At the rev-vdW-DF2 level, Ni(CH2CHCH2)2 on nickel-terminated δ-Ni2Si(100) (axes b < a < c) with a pre-existing CH2CHCH2 coverage of 2.9 per nm² (1.05 nm² cell) shows a shortest Ni-Si distance (adsorbate Ni, surface Si) of 2.24 Å, a shortest bond from adsorbate Ni to surface Ni of 2.68 Å, a shortest C-Ni distance (adsorbate C, surface Ni) of 2.02 Å, a maximum Ni–C bond distance in the adsorbate of 2.04 Å and a length of the longest C-C bond within the adsorbed species of 1.47 Å.